{"compound": "triclinic C15H30InN3O3S3", "space_group": "P-1", "method": "r²SCAN+D3(BJ)", "remark": "doubtful", "effective mass of electrons [m₀]": 5.86}
{"compound": "tetragonal BiCeTe", "space_group": "P4/nmm", "system": "-4.5% biaxial strain in (100), no Poisson relaxation", "method": "DFT-PBEsol", "remark": "doubtful", "density of states within about 0.2 eV of the Fermi energy [states/eV per atom]": 2.840}
{"compound": "Nb5CuAl4", "space_group": "P4/mmm", "system": "+1.6% biaxial strain in the (110) plane", "method": "DFT (r2SCAN)", "a-axis length [angstrom]": 2.796, "c lattice constant [angstrom]": 20.95, "density [g cm⁻³]": 6.456, "average nearest-neighbour interatomic distance [angstrom]": 2.781, "shortest bond length from Cu to its first coordination sphere [angstrom]": 2.745, "first-shell Cu bond distance (max.) [angstrom]": 2.805}
{"compound": "monoclinic Cr2CuS4", "space_group": "P2/m", "method": "SCAN", "remark": "doubtful: it includes the strain energy of another functional's geometry", "relative total energy (I41/amd phase taken as zero) [meV/atom]": 121.7}
{"compound": "tetragonal AgPd2Ge", "space_group": "P4/mmm", "system": "lattice parameters set to Pd2AgSn values", "method": "PBEsol+SOC", "density of states within about 0.2 eV of the Fermi energy [states/eV per atom]": 0.689, "mean Fermi speed [10⁵ m/s]": 4.166}
{"compound": "Hf4IrNi3", "space_group": "R-3m", "method": "DFT (r2SCAN)", "density [g cm⁻³]": 13.84, "average nearest-neighbour interatomic distance [angstrom]": 2.731, "a-axis length [angstrom]": 4.510, "c lattice constant [angstrom]": 22.11, "average distance from the Hf site to its first coordination shell [angstrom]": 2.871}
{"compound": "trigonal FeCdRbCsH6", "space_group": "P3m1", "method": "DFT-PBEsol", "softest optical mode frequency at q = 0 (negative if unstable) [cm⁻¹]": 54.25}
{"compound": "tetragonal Sn3Ir4FeLa2", "space_group": "P-4m2", "system": "lattice parameters set to La2FeIr4Ge3 values", "method": "hybrid DFT (HSE06)", "density of states within about 0.2 eV of the Fermi energy [states/eV per atom]": 0.413, "spin polarization near the Fermi level [%]": -9.90, "highest spin moment of any atom [Bohr magnetons]": 3.290}
{"compound": "V5S4", "space_group": "I4/m", "system": "+2.4% biaxial strain in the (100) plane, other dimensions held", "method": "DFT (r2SCAN)", "remark": "doubtful", "ΔE vs. the undeformed cell [meV/atom]": 15.02}
{"compound": "monoclinic Pb4Sr2I11Br", "space_group": "Pm", "method": "vdW-DF-C09", "remark": "doubtful: it includes the strain energy of another functional's geometry", "formation energy [eV/atom]": -1.51}
{"compound": "orthorhombic In2NiLu", "space_group": "Cmcm", "method": "DFT (r2SCAN)", "remark": "doubtful: it includes the strain energy of another functional's geometry", "formation energy [eV/atom]": -0.48}
{"compound": "GeCl4", "space_group": "I-42m", "system": "at 6 GPa", "method": "DFT (LDA)", "remark": "doubtful", "hole effective mass mh* harmonically averaged over directions [m₀]": 1.433}
{"compound": "tetragonal Be2SSe", "space_group": "I-42d", "system": "-3% biaxial strain in (100), no Poisson relaxation", "method": "PET-OMAD-S (machine-learned potential)", "ΔE vs. the undeformed cell [meV/atom]": 17.89, "average of the two in-plane principal stresses (tension taken as positive) [GPa]": -6.598}
{"compound": "cubic ZnPd2Mg", "space_group": "Fm-3m", "method": "SevenNet-0 (machine-learned potential)", "atomic volume [Å³ per atom]": 15.3}
{"compound": "Cd4SSeTe2", "space_group": "P-4m2", "method": "SevenNet-l3i5 (machine-learned potential)", "remark": "without LO-TO splitting", "ω_max(Γ) [cm⁻¹]": 220}
{"compound": "orthorhombic HfAu2BaTe4", "space_group": "I222", "method": "DFT-PBEsol", "computed lowest direct bandgap [eV]": 0.916}